We ran r2SCAN on Ba3Lu4O9 in #146 and found that its ΔHf is -3.52 eV/atom.

When CsPdTe in C2/m is calculated with r2SCAN, the ΔHf is -0.83 eV/atom.

When SrPd4Bi2 in #140 is calculated with LDA (remark: doubtful: it includes the strain energy of another functional's geometry), the ΔHf is -0.48 eV/atom.

We ran HSE06 on MgCd3O4 in Cmmm (remark: doubtful: it includes the strain energy of another functional's geometry) and found that its ΔHf is -1.42 eV/atom.

We ran MACE-MPA-0 (machine-learned potential) on Sr2TaTiNi2As4 in #21 and found that its ΔHf is -0.76 eV/atom.

When Co2Ni2InSnSb2 in #25 is calculated with vdW-DF-cx, the ΔHf is -0.04 eV/atom.

When lapieite (CuNiSbS3) is calculated with LDA (remark: doubtful: it includes the strain energy of another functional's geometry), the ΔHf is -0.38 eV/atom.

We ran r²SCAN+D4 on a nanosheet of LuSbI6 in #5 (1 layer) and found that its ΔHf is -1.17 eV/atom.

When BaScCuSe3 in #11 is calculated with SCAN+rVV10 (remark: doubtful: it includes the strain energy of another functional's geometry), the ΔHf is -1.69 eV/atom.

When ScTiPd3Au4 in #8 is calculated with HSE06, the ΔHf is -0.64 eV/atom.

We ran PBEsol on Li4Sr4AsP3 in #6 and found that its ΔHf is -1.01 eV/atom.

We ran optB88-vdW on RuAg6Pd2 in #71 (remark: doubtful: it includes the strain energy of another functional's geometry) and found that its ΔHf is 0.22 eV/atom.

When Fe2Pt2Cu5Ni in #6 is calculated with PBEsol, the ΔHf is 0.02 eV/atom.

We ran MACE-MPA-0 (machine-learned potential) on Mg2TeO5 in #15 and found that its ΔHf is -2.10 eV/atom.

We ran r²SCAN+D3(BJ) on CsKNaP in #164 and found that its ΔHf is -0.41 eV/atom.

We ran LDA on a nanosheet of Pt3S2Te2Se2 (remark: doubtful: it includes the strain energy of another functional's geometry) and found that its ΔHf is -0.33 eV/atom.

We ran PET-OMat-S+D3(BJ) (machine-learned potential) on Ga2Te5 in #36 and found that its ΔHf is -0.21 eV/atom.

When In2Ga3AlSb6 in P-4m2 is calculated with HSE06, the ΔHf is -0.23 eV/atom.

We ran rev-vdW-DF2 on Bi4As4Se8Te3S in Pm and found that its ΔHf is -0.18 eV/atom.

When FeCo2 in #12 is calculated with SOGGA (remark: doubtful: it includes the strain energy of another functional's geometry), the ΔHf is 0.03 eV/atom.

We ran r2SCAN on Co8Si3Ge in Pm (remark: doubtful) and found that its ΔHf is -0.25 eV/atom.

We ran r2SCAN on Sc3Ir2In3 in #189 and found that its ΔHf is -0.76 eV/atom.

We ran PET-OMat-S (machine-learned potential) on Mn3SiGe in #166 and found that its ΔHf is -0.22 eV/atom.

We ran r²SCAN+rVV10 on Ti4FeNi in #123 and found that its ΔHf is -0.20 eV/atom.